First-principles data

PBEsol gives Ba2CuNiO4 (C2/m) ((001) in-plane biaxial strain of -1%) a lowest q = 0 optical phonon frequency ν_opt (minus sign if imaginary) of 42.17 cm^-1.